Within DFT (PBE), AlNbHfY [Pmm2] is found to have an a-axis length of 3.136 Å, a unit cell dimension b of 4.954 Å, a cell length c of 5.562 Å, a ρ_calc of 7.442 g/cm^3 and an average nearest-neighbor distance of 3.004 Å.

tantalum monophosphide [P-6m2] (at 2.5 GPa) was studied in DFT (PBEsol), where its a-axis length equals 3.270 Å, its cell length c equals 3.315 Å, its ρ_calc equals 11.46 g/cm^3, its average nearest-neighbor distance equals 2.513 Å and its Ta-site bond length averaged over the 6 nearest neighbours equals 2.513 Å. In the lab, TaP (NbAs type, I41md) at ambient pressure shows a density of 10.9 g/cm³.